Relaxed structures from a DFT study of interstitial N at the 90° Shockley partial in C (Fd-3m)

They can include metastable forms and reference structures, such as a clean host or a free molecule. Learned potentials proposed many of the starting structures, and made any amorphous part.

The defect in the dipole's cell (C576N, charge -1), relaxed in r2SCAN:
577
Lattice="12.3639 -12.4029 0.0097 13.8274 12.4029 -0.0127 0 0 10.0687" pbc="T T T"
C 12.924 -10.568 0.017
C 14.336 -10.036 0.017
C 9.915 -8.517 0.018
C 14.277 -8.493 0.012
C 11.364 -7.989 0.015
C 15.701 -7.961 0.007
C 6.922 -6.458 0.018
C 11.341 -6.438 0.011
C 15.688 -6.435 0.005
C 8.396 -5.922 0.007
C 12.798 -5.925 0.009
C 12.818 -4.38 0.008
C 17.145 -4.41 0.002
C 14.282 -3.876 0.005
C 18.594 -3.918 0.011
C 5.401 -3.848 0.005
C 9.897 -3.841 0.006
C 18.631 -2.388 0.021
C 9.959 -2.287 0.008
C 14.35 -2.333 0.005
C 2.36 -1.814 0.015
C 11.476 -1.79 0.007
C 15.816 -1.84 0
C 2.196 -0.246 0.033
C 11.627 -0.244 0.017
C 0.709 0.265 0.016
C 4.98 0.317 0.046
C 13.112 0.259 0.005
C 13.254 1.805 0.006
C 22.384 1.775 0.023
C 4.833 1.893 0.005
C 8.998 1.93 0.015
C 14.744 2.312 0.004
C 23.815 2.335 0.015
C 10.431 2.377 0.004
C 19.265 3.827 0.032
C 10.487 3.902 0
C 14.818 3.858 0.004
C 11.934 4.396 0
C 16.304 4.364 0.006
C 20.761 4.363 0.015
C 11.955 5.928 -0.002
C 16.32 5.921 0.003
C 9.078 6.443 -0.002
C 13.401 6.441 -0.002
C 17.79 6.443 0.006
C 9.072 7.957 0.005
C 13.383 7.983 -0.005
C 17.768 8.009 -0.001
C 14.821 8.506 -0.003
C 14.756 10.053 -0.003
C 20.073 -1.893 0.091
C 19.262 2.263 0.067
C 8.775 0.447 0.172
C 20.483 -0.395 0.56
C 7.273 0.459 0.841
C 21.934 -0.433 1.147
C 6.946 1.945 1.136
C 17.842 -6.439 1.249
C 7.662 -3.812 1.236
C 7.673 -2.232 1.204
C 9.263 -1.739 1.25
C 18.08 -0.323 1.245
C 8.327 2.476 1.245
C 5.482 4.459 1.227
C 12.592 10.034 1.248
C 10.757 -10.584 1.275
C 12.179 -10.05 1.276
C 12.11 -8.503 1.273
C 16.425 -8.47 1.259
C 9.151 -8.021 1.276
C 13.545 -7.981 1.27
C 9.131 -6.447 1.269
C 13.525 -6.44 1.267
C 19.285 -5.954 1.257
C 6.18 -5.935 1.275
C 10.603 -5.924 1.27
C 14.97 -5.925 1.264
C 19.291 -4.454 1.265
C 10.618 -4.364 1.268
C 14.99 -4.392 1.263
C 6.17 -4.346 1.262
C 20.722 -3.963 1.296
C 12.101 -3.86 1.268
C 16.441 -3.895 1.26
C 20.72 -2.467 1.329
C 16.499 -2.359 1.259
C 3.13 -2.321 1.275
C 12.169 -2.314 1.269
C 17.949 -1.881 1.266
C 22.124 -1.945 1.265
C 4.589 -1.761 1.283
C 13.656 -1.81 1.264
C 13.786 -0.263 1.263
C 4.436 -0.199 1.343
C 9.515 -0.19 1.311
C 15.271 0.238 1.253
C 24.751 0.246 1.251
C 2.892 0.293 1.304
C 10.972 0.282 1.282
C 11.101 1.831 1.267
C 15.441 1.785 1.262
C 2.713 1.855 1.269
C 21.542 2.227 1.284
C 12.566 2.329 1.265
C 16.974 2.282 1.266
C 4.101 2.404 1.258
C 17.03 3.839 1.268
C 21.498 3.825 1.271
C 12.637 3.871 1.26
C 8.347 3.961 1.252
C 18.527 4.35 1.284
C 9.786 4.426 1.255
C 14.104 4.379 1.261
C 9.8 5.938 1.256
C 14.126 5.925 1.258
C 18.532 5.928 1.271
C 11.238 6.441 1.255
C 15.587 6.441 1.26
C 11.224 7.967 1.252
C 15.566 7.994 1.258
C 12.649 8.493 1.252
C 17.021 8.527 1.259
C 14.004 10.567 1.253
C 13.859 12.139 1.255
C 19.896 1.718 1.365
C 19.542 0.172 1.518
C 7.37 -0.158 2.316
C 6.205 2.47 2.433
C 12.929 -10.567 2.533
C 14.338 -10.034 2.535
C 9.91 -8.525 2.532
C 14.278 -8.494 2.528
C 11.362 -7.994 2.53
C 15.701 -7.968 2.523
C 6.919 -6.462 2.533
C 11.339 -6.441 2.528
C 15.686 -6.443 2.521
C 8.392 -5.922 2.525
C 12.798 -5.926 2.526
C 17.123 -5.939 2.513
C 12.818 -4.381 2.524
C 17.136 -4.429 2.517
C 8.395 -4.338 2.514
C 18.574 -3.963 2.517
C 14.282 -3.875 2.522
C 5.433 -3.817 2.526
C 9.89 -3.835 2.527
C 18.59 -2.478 2.526
C 22.834 -2.412 2.519
C 9.942 -2.277 2.531
C 14.349 -2.333 2.52
C 5.39 -2.219 2.516
C 2.353 -1.817 2.529
C 11.468 -1.786 2.532
C 15.812 -1.836 2.516
C 7.02 -1.697 2.451
C 15.935 -0.286 2.509
C 24.057 -0.29 2.488
C 2.191 -0.246 2.539
C 11.618 -0.243 2.547
C 17.397 0.185 2.487
C 22.537 0.198 2.452
C 0.715 0.264 2.523
C 13.11 0.26 2.533
C 17.654 1.741 2.547
C 13.254 1.806 2.525
C 22.351 1.764 2.511
C 4.808 1.942 2.525
C 8.966 1.878 2.514
C 14.745 2.313 2.522
C 23.805 2.324 2.516
C 10.416 2.353 2.521
C 10.479 3.889 2.516
C 14.818 3.86 2.521
C 6.202 3.966 2.468
C 11.931 4.388 2.517
C 16.304 4.367 2.524
C 20.758 4.352 2.533
C 7.633 4.454 2.503
C 11.954 5.922 2.514
C 16.321 5.927 2.521
C 7.639 5.952 2.51
C 9.084 6.433 2.517
C 13.401 6.438 2.516
C 17.796 6.452 2.524
C 9.081 7.937 2.525
C 13.383 7.98 2.512
C 17.778 8.027 2.518
C 10.504 8.463 2.515
C 14.82 8.504 2.514
C 14.754 10.05 2.512
C 11.857 10.545 2.505
C 19.974 -1.95 2.621
C 8.822 0.318 2.552
C 19.25 2.247 2.6
C 19.261 3.822 2.562
C 5.029 0.445 2.697
C 19.638 -0.456 2.932
C 6.52 0.454 3.375
C 18.134 -0.451 3.624
C 21.969 -0.32 3.718
C 6.849 1.932 3.668
C 5.484 4.454 3.748
C 10.746 -10.589 3.787
C 12.174 -10.053 3.791
C 12.106 -8.506 3.789
C 16.423 -8.465 3.786
C 9.16 -8.009 3.791
C 13.543 -7.983 3.787
C 9.136 -6.443 3.785
C 13.523 -6.442 3.784
C 17.843 -6.441 3.768
C 19.285 -5.953 3.777
C 6.179 -5.939 3.791
C 10.605 -5.922 3.785
C 14.967 -5.929 3.781
C 19.292 -4.452 3.781
C 6.169 -4.35 3.782
C 10.62 -4.365 3.784
C 14.987 -4.399 3.78
C 20.73 -3.97 3.792
C 12.103 -3.861 3.783
C 16.433 -3.906 3.775
C 7.657 -3.814 3.772
C 20.72 -2.468 3.812
C 16.484 -2.382 3.775
C 3.119 -2.33 3.782
C 12.173 -2.315 3.784
C 7.665 -2.229 3.752
C 17.918 -1.937 3.759
C 22.099 -1.9 3.761
C 4.557 -1.762 3.78
C 13.66 -1.809 3.78
C 9.223 -1.74 3.809
C 13.795 -0.262 3.783
C 4.287 -0.192 3.841
C 15.279 0.241 3.772
C 24.746 0.246 3.758
C 2.842 0.286 3.808
C 10.921 0.289 3.818
C 11.092 1.832 3.787
C 15.438 1.787 3.783
C 2.708 1.859 3.787
C 12.564 2.327 3.782
C 16.959 2.287 3.786
C 21.59 2.291 3.797
C 4.1 2.418 3.785
C 8.291 2.394 3.756
C 17.026 3.842 3.786
C 21.527 3.848 3.787
C 8.33 3.922 3.762
C 12.636 3.871 3.778
C 9.778 4.404 3.771
C 14.104 4.378 3.779
C 18.524 4.351 3.8
C 9.797 5.919 3.772
C 14.126 5.923 3.776
C 18.531 5.928 3.787
C 11.238 6.43 3.772
C 15.586 6.439 3.778
C 11.228 7.955 3.768
C 15.564 7.992 3.774
C 12.652 8.49 3.769
C 17.016 8.523 3.775
C 12.597 10.034 3.765
C 14.008 10.567 3.769
C 13.864 12.138 3.764
C 9.368 -0.194 3.857
C 20.516 0.167 3.928
C 20.132 1.724 3.855
C 6.428 -0.177 4.83
C 14.277 -8.493 5.047
C 11.362 -7.993 5.048
C 15.7 -7.962 5.042
C 11.339 -6.44 5.045
C 15.687 -6.437 5.039
C 8.394 -5.927 5.041
C 12.798 -5.925 5.043
C 17.128 -5.931 5.03
C 12.818 -4.38 5.042
C 17.144 -4.414 5.033
C 8.4 -4.349 5.03
C 14.283 -3.874 5.039
C 18.591 -3.933 5.038
C 5.401 -3.848 5.04
C 9.896 -3.842 5.041
C 18.627 -2.409 5.038
C 22.831 -2.423 5.02
C 5.342 -2.292 5.029
C 9.959 -2.288 5.043
C 14.351 -2.331 5.037
C 11.476 -1.79 5.041
C 15.82 -1.837 5.029
C 6.796 -1.724 4.963
C 15.981 -0.291 5.002
C 24.089 -0.288 5.013
C 17.517 0.187 4.969
C 22.643 0.187 4.974
C 13.112 0.259 5.039
C 17.691 1.734 5.019
C 13.254 1.805 5.041
C 22.373 1.758 5.044
C 4.833 1.892 5.04
C 14.745 2.312 5.04
C 23.809 2.328 5.042
C 6.207 2.45 4.965
C 10.431 2.376 5.039
C 10.487 3.9 5.035
C 14.818 3.858 5.04
C 6.198 3.955 4.997
C 20.758 4.348 5.046
C 7.631 4.442 5.018
C 11.934 4.395 5.036
C 16.305 4.362 5.043
C 7.639 5.943 5.022
C 11.956 5.926 5.034
C 16.32 5.92 5.04
C 9.085 6.424 5.028
C 13.402 6.44 5.034
C 17.79 6.443 5.042
C 9.082 7.924 5.03
C 13.384 7.982 5.031
C 17.768 8.009 5.035
C 10.505 8.458 5.019
C 14.822 8.506 5.033
C 14.757 10.053 5.033
C 11.858 10.542 5.017
C 12.923 -10.569 5.053
C 14.335 -10.037 5.052
C 9.911 -8.524 5.05
C 6.92 -6.464 5.05
C 20.078 -1.964 5.081
C 2.36 -1.814 5.051
C 2.195 -0.247 5.069
C 11.627 -0.244 5.052
C 0.707 0.264 5.053
C 4.98 0.317 5.081
C 8.998 1.929 5.05
C 19.263 2.219 5.074
C 19.269 3.809 5.056
C 8.775 0.447 5.207
C 20.389 -0.476 5.282
C 7.273 0.458 5.876
C 21.897 -0.448 6.108
C 7.674 -2.233 6.239
C 6.946 1.944 6.172
C 10.746 -10.587 6.308
C 12.173 -10.052 6.31
C 12.107 -8.505 6.306
C 16.424 -8.47 6.294
C 9.148 -8.027 6.308
C 13.543 -7.982 6.304
C 9.129 -6.45 6.303
C 13.524 -6.441 6.301
C 17.84 -6.441 6.283
C 19.282 -5.959 6.291
C 6.181 -5.939 6.308
C 10.602 -5.926 6.304
C 14.969 -5.926 6.298
C 19.289 -4.462 6.295
C 10.618 -4.365 6.302
C 14.99 -4.393 6.296
C 6.17 -4.347 6.296
C 20.733 -4.002 6.301
C 12.102 -3.861 6.302
C 16.441 -3.896 6.292
C 7.662 -3.813 6.27
C 20.735 -2.535 6.301
C 16.5 -2.36 6.288
C 3.129 -2.321 6.311
C 12.17 -2.314 6.302
C 17.947 -1.886 6.284
C 22.116 -1.946 6.27
C 4.589 -1.761 6.318
C 13.66 -1.81 6.297
C 9.263 -1.74 6.284
C 13.795 -0.264 6.292
C 18.088 -0.333 6.253
C 9.515 -0.19 6.346
C 19.558 0.091 6.309
C 15.291 0.237 6.279
C 24.732 0.246 6.288
C 2.891 0.293 6.34
C 10.972 0.282 6.317
C 11.102 1.831 6.303
C 15.45 1.781 6.295
C 2.712 1.855 6.304
C 21.538 2.212 6.309
C 12.567 2.328 6.3
C 16.985 2.271 6.301
C 4.1 2.403 6.293
C 8.327 2.476 6.281
C 17.036 3.83 6.301
C 21.495 3.816 6.301
C 12.638 3.871 6.296
C 8.347 3.96 6.288
C 18.535 4.333 6.315
C 9.786 4.425 6.292
C 14.105 4.378 6.297
C 5.481 4.458 6.261
C 9.801 5.934 6.293
C 14.126 5.924 6.294
C 18.535 5.921 6.302
C 11.237 6.441 6.291
C 15.587 6.44 6.296
C 11.224 7.968 6.288
C 15.566 7.994 6.293
C 12.648 8.494 6.288
C 17.021 8.527 6.294
C 12.588 10.035 6.284
C 14 10.568 6.289
C 13.85 12.138 6.292
C 4.436 -0.199 6.378
C 19.921 1.662 6.362
N 19.994 -0.601 7.44
C 7.37 -0.158 7.351
C 17.123 -5.938 7.547
C 8.396 -4.338 7.547
C 18.596 -2.458 7.545
C 20.016 -2.006 7.513
C 15.817 -1.84 7.549
C 7.02 -1.698 7.486
C 15.945 -0.291 7.537
C 24.026 -0.289 7.527
C 17.411 0.185 7.537
C 22.467 0.203 7.498
C 22.332 1.764 7.548
C 8.966 1.879 7.549
C 6.205 2.471 7.468
C 6.202 3.967 7.503
C 7.632 4.456 7.538
C 7.638 5.956 7.547
C 13.381 7.981 7.548
C 10.496 8.474 7.55
C 14.818 8.504 7.549
C 14.751 10.051 7.547
C 11.844 10.551 7.539
C 12.925 -10.568 7.567
C 14.336 -10.035 7.569
C 9.907 -8.526 7.565
C 14.276 -8.494 7.563
C 11.36 -7.995 7.564
C 15.7 -7.968 7.557
C 6.921 -6.464 7.565
C 11.339 -6.441 7.562
C 15.686 -6.443 7.555
C 8.394 -5.921 7.558
C 12.797 -5.927 7.56
C 12.818 -4.382 7.558
C 17.135 -4.427 7.55
C 18.571 -3.952 7.55
C 14.283 -3.876 7.556
C 5.433 -3.819 7.559
C 9.891 -3.835 7.561
C 22.817 -2.394 7.552
C 9.943 -2.277 7.565
C 14.353 -2.334 7.554
C 5.39 -2.22 7.55
C 2.351 -1.816 7.563
C 11.47 -1.786 7.566
C 2.188 -0.246 7.573
C 11.621 -0.243 7.58
C 0.709 0.265 7.558
C 8.822 0.318 7.587
C 13.117 0.26 7.565
C 17.674 1.727 7.587
C 13.258 1.805 7.558
C 4.808 1.942 7.559
C 19.273 2.196 7.635
C 14.75 2.309 7.555
C 23.795 2.321 7.55
C 10.416 2.354 7.557
C 19.276 3.804 7.587
C 10.478 3.891 7.552
C 14.821 3.857 7.555
C 20.762 4.35 7.564
C 11.931 4.389 7.553
C 16.309 4.361 7.557
C 11.953 5.924 7.55
C 16.323 5.923 7.554
C 9.082 6.438 7.555
C 13.4 6.439 7.551
C 17.798 6.448 7.557
C 9.078 7.943 7.559
C 17.779 8.025 7.551
C 5.029 0.446 7.732
C 6.52 0.454 8.409
C 19.421 -0.21 8.595
C 6.849 1.933 8.703
C 10.741 -10.588 8.822
C 12.17 -10.053 8.824
C 12.105 -8.506 8.823
C 16.423 -8.463 8.82
C 9.165 -7.996 8.826
C 13.541 -7.984 8.821
C 9.142 -6.436 8.819
C 13.522 -6.444 8.819
C 17.844 -6.436 8.803
C 6.18 -5.94 8.823
C 10.608 -5.918 8.82
C 14.965 -5.931 8.815
C 19.285 -5.942 8.813
C 6.17 -4.351 8.816
C 10.622 -4.363 8.818
C 14.985 -4.403 8.815
C 19.289 -4.435 8.818
C 12.105 -3.86 8.817
C 16.428 -3.91 8.812
C 20.72 -3.938 8.829
C 7.658 -3.814 8.805
C 16.484 -2.393 8.812
C 20.708 -2.415 8.837
C 3.119 -2.33 8.816
C 12.175 -2.315 8.818
C 7.666 -2.229 8.786
C 17.91 -1.927 8.818
C 22.08 -1.872 8.809
C 4.557 -1.762 8.814
C 13.663 -1.81 8.814
C 9.224 -1.74 8.843
C 18.049 -0.413 8.787
C 13.799 -0.263 8.817
C 21.911 -0.305 8.821
C 15.282 0.238 8.808
C 24.733 0.248 8.792
C 2.841 0.287 8.841
C 11.093 1.832 8.821
C 15.443 1.784 8.816
C 2.708 1.859 8.82
C 12.565 2.327 8.815
C 16.965 2.283 8.821
C 21.606 2.331 8.849
C 4.1 2.42 8.819
C 8.291 2.395 8.79
C 17.03 3.838 8.819
C 8.329 3.925 8.797
C 12.637 3.871 8.812
C 21.54 3.869 8.824
C 18.53 4.343 8.83
C 9.776 4.409 8.808
C 14.105 4.377 8.812
C 5.484 4.457 8.782
C 9.793 5.929 8.81
C 14.126 5.923 8.81
C 18.534 5.924 8.818
C 11.235 6.436 8.807
C 15.586 6.438 8.811
C 11.221 7.964 8.804
C 15.564 7.991 8.807
C 12.647 8.494 8.804
C 17.016 8.522 8.808
C 12.588 10.038 8.8
C 14.003 10.569 8.803
C 13.858 12.139 8.797
C 4.287 -0.192 8.874
C 9.369 -0.194 8.891
C 10.923 0.289 8.851
C 20.175 1.778 8.976
C 20.498 0.3 9.31
C 6.428 -0.177 9.864
C 6.796 -1.724 9.997
C 17.458 0.19 10.046
C 22.652 0.196 10.038
C 6.207 2.451 9.999
C 6.198 3.957 10.031
C 17.129 -5.928 10.066
C 8.401 -4.347 10.064
C 22.82 -2.413 10.063
C 5.342 -2.292 10.063
C 15.959 -0.29 10.064
C 24.091 -0.284 10.054
C 17.681 1.741 10.063
C 7.631 4.447 10.052
C 7.638 5.951 10.057
C 10.499 8.469 10.057
C 11.853 10.546 10.055
